Calculated properties

Calculations on Mn diffusion along the Σ11 [1-10] symmetric tilt boundary with a (332) boundary plane in fcc Cu with PBEsol (remark: the same calculation in r2SCAN missed its lab check) yield a migration barrier of the pair of substitutional Mn and a vacancy on Cu sites (along [1-10]) of 0.95 eV, a migration barrier of the pair of substitutional Mn and a vacancy on Cu sites (along [11-3]) of 1.44 eV and a migration barrier of the Mn interstitial or interstitialcy (along [1-10]) of 0.87 eV.